formula, symmetry, case, functional, remark, result, measured
C3HBN, P-3m1, -, r²SCAN+rVV10, -, mass density 2.46 g/cm3; formation energy with respect to competing phases 40 meV atom⁻¹; cohesive energy (E_coh) 6.58 eV per atom, -
CoGaNbS4, Pm, -, r²SCAN+rVV10, -, cell volume per atom 19.1 Å3/atom, -
Nb3NiSi2, I4/mmm, -, DFT (r2SCAN), the magnetic order is undecided, maximum on-site magnetic moment 0.42 Bohr magnetons; saturation magnetic polarisation Js 0.07 T; abs(P(EF)) 37 %; energy advantage of parallel spin alignment over the best alternative arrangement 0.0 meV per magnetic atom, -
NaSbTe2, R-3m, -, r²SCAN+rVV10, -, mass density 5.36 g/cm3; formation energy with respect to competing phases -30 meV atom⁻¹; cohesive energy (E_coh) 2.77 eV per atom, "NaSbTe2 (cubic, Fm-3m): density = 5.24 g/cm³ (X-ray density, metastable, quenched)"
Ba3LaCuAs4, P2_1/m, -, DFT (r2SCAN), -, cell volume per atom 31.7 Å3/atom, -
VAu3, P4/mmm, -, r²SCAN+rVV10, -, formation enthalpy -0.13 eV per atom, -
AgSbTeSe, R3m, -, r²SCAN+rVV10, -, mass density 7.08 g/cm3; formation energy with respect to competing phases 27 meV atom⁻¹; cohesive energy (E_coh) 2.95 eV per atom, -
La3Fe2Si4, Amm2, -, DFT (r2SCAN), -, formation enthalpy -0.58 eV per atom, -
Ti2Ga2N, C2/m, -, DFT (r2SCAN), -, mass density 6.15 g/cm3; formation energy with respect to competing phases 57 meV atom⁻¹; cohesive energy (E_coh) 5.00 eV per atom; N(EF) 0.33 per eV per atom, -
Na2Ti5Se8, C2/m, -, DFT (r2SCAN), -, shear modulus 37 GPa; Young's modulus of elasticity 92 GPa, -
RbNdTa2O6, P1, -, DFT (r2SCAN), 4f moments left out; the magnetic order is undecided, magnetization M 0.01 μB/atom, -
PtGe3, P21/m, no spin, DFT (r2SCAN), -, calculated bandgap 0.00 eV, -
Mg5Ni2O8, I4/mmm, -, r²SCAN+U, -, formation enthalpy -2.21 eV per atom, -
Cu2Mg2O3, Pm, -, DFT (r2SCAN), -, maximum on-site magnetic moment 0.60 Bohr magnetons; saturation magnetic polarisation Js 0.01 T; abs(P(EF)) 9 %, -
CrNbWO6, P4_2nm, -, r²SCAN+U, -, mass density 7.16 g/cm3, -
YMoSbO7, P2_1/c, -, r²SCAN+rVV10, -, magnetization M 0.00 μB/atom, -